Computed values

Cu-Al compound CuAl (#12), jump of one host Al atom into a neighboring Al vacancy, migration path starting at Al on 2d and ending at Al on 4i, where the closest neighbor is Cu, 2.43 Å away, path vector 0.16a + -0.5b + -0.04c with β = 125°, length 2.87 Å; r2SCAN + a wind-force scattering model (remark: this method missed its lab check); electromigration wind-force coefficient K, Z*_wind × ρ, with j parallel to the jump vector (negative = force in the direction of electron flow): -82 μΩ·cm
amorphous In-Ga-Zn oxide (In:Ga:Zn = 3:1:2), O atom (bonded to 2 In and 1 Ga; 2.90 Å from the defect) at an O vacancy holding two H (charge 0; as two H on metals; the missing O was bonded to 4 In; nearest metals In at 1.9 Å, In at 2.2 Å, In at 2.4 Å, In at 2.4 Å and Ga at 3.4 Å); r2SCAN (remark: not checked against measurements; a learned potential made the glass; with the core hole its sign may differ); initial-state O 1s binding energy relative to the average for oxygen in the defect-free film: -0.29 eV; initial-state O 1s core-level binding energy shift relative to the same atom in the defect-free structure: 0.07 eV
amorphous In-Ga-Zn oxide (In:Ga:Zn = 1:3:6), Ga atom (with a share of the trapped electrons; neighbours O at 1.89, 1.92 and 1.97 Å; nearest metal Ga at 2.41 Å; 1.69 Å from the defect) at an O vacancy holding one H (charge -1; as H on metal; the missing O was bonded to 1 In, 2 Ga and 1 Zn; nearest metals Ga at 1.7 Å, Ga at 1.7 Å, Zn at 1.9 Å, In at 2.6 Å and Ga at 3.2 Å); LAK on r2SCAN geometries (remark: such values missed their lab check; a learned potential made the glass; metals trap two of the electrons, and in HSE06 such forms are almost never as stable as charge +1); ⁷¹Ga quadrupolar coupling constant C_Q: -22.0 MHz; EFG asymmetry parameter η: 0.23
amorphous gallium zinc oxide with an atomic Ga:Zn ratio of 1:2, Ga atom (bonded to 4 O; 2.96 Å from the defect) at an O vacancy holding one H (charge +1; as H on metal; the missing O was bonded to 2 Ga and 1 Zn; nearest metals Ga at 1.7 Å, Zn at 2.9 Å, Ga at 3.0 Å, Zn at 3.4 Å and Zn at 3.4 Å); LAK on r2SCAN geometries (remark: such values missed their lab check; a learned potential made the glass); ⁷¹Ga quadrupolar coupling constant C_Q: 18.9 MHz
α-MoO3(010) (initially bare) at a coverage of 7.0 HF/nm², lateral cell area of 1.29 nm²; r2SCAN+rVV10 (remark: a rebuilt layer, which a real surface needn't reach; the slab may be too thin); average Bader atomic charge before the modification, for lifted surface Mo bonded to 5 of the added F: 2.80 e; post-modification mean Bader charge, lifted surface Mo bonded to 5 added F: 3.03 e; mean intact Mo–O back-bond length prior to modification for a raised surface Mo atom that binds 5 added F: 1.750 Å; mean intact Mo–O back-bond length after modification for a raised surface Mo atom bound to 5 added F: 1.653 Å
gaseous SiOF⁺, cation of: fluorooxosilicon; ωB97M-V//ωB97X-D3(BJ); 2S+1 (ground state): 1
single Al atom adsorbed on a two-monolayer pseudomorphic Al film on Ru(0001); RPBE (remark: not checked against measurements; the adatom is metastable, as it's lower once it enters or rearranges the surface; the added element's arrangement is assumed); adatom migration barrier for hopping in the most favourable direction: 0.079 eV
amorphous Ta2O5 with 4.7 OH per nm², reaction Hf(NO3)4 → Hf(NO3)3* + NO3* (with one of the surface's OH pulled off it and onto the Hf), 1.27 nm² cell; ωB97M-V//r2SCAN+rVV10 (remark: not checked against measurements; one patch of a glass that a learned potential made; the slab has a lower form); energy of the adsorbed products relative to the separated reactants: -1.96 eV
free pair of neutral oxygen and argon atoms, minimum-energy electronic state among those found; scalar-relativistic r2SCAN; energy separation of the two lowest-lying electronic configurations found at an internuclear distance of 0.35 Å: 0.03 eV; energy separation of the two lowest-lying electronic configurations found at an internuclear distance of 0.4 Å: 0.87 eV; energy separation of the two lowest-lying electronic configurations found at an internuclear distance of 1.8 Å: 0.10 eV; energy separation of the two lowest-lying electronic configurations found at an internuclear distance of 2.2 Å: 0.82 eV; energy separation of the two lowest-lying electronic configurations found at an internuclear distance of 2.4 Å: 0.44 eV; energy separation of the two lowest-lying electronic configurations found at an internuclear distance of 2.6 Å: 0.24 eV
oxygen vacancy in low-density amorphous InGaZnO4 (5.24 g/cm³), structure 3, 168 atoms per cell, EF = EC, μ = ½E(O2); DD-PBE0 (remark: a learned potential made the glass; not checked against measurements; corrected for the glass's own relaxation); formation energy of the most stable site plus percolation barrier for migration, charge +2: 4.81 eV
water-solvated [Cu(HO2)(OH)(H2O)3] complex, square pyramidal, doublet, ligand bound by 1 O, protonated at O; ligand, in any protonation state: peroxide; ωB97M-V/SMD//B3LYP-D4 with no outer waters; HOMO energy level (E_HOMO): -9.134 eV; orbital energy of the possibly diffuse LUMO: 0.071 eV; ΔG_solv (implicit solvent): -174.8 kJ/mol; molecular electric dipole moment: 11.30 D
rutile TiO2 (P42/mnm), Ag on Ti's site, net spin 1 μB at charge 0 and 0 μB at charge -1, in a metastable form at charge 0; HISS (remark: the spin is unsure; depends on the cell's size; the host also self-traps holes; such values missed their lab check); vertical emission energy for recombination of a valence band hole with the defect in charge state -1: 0.17 eV; vertical valence-band-to-defect transition energy, initial charge 0: 2.02 eV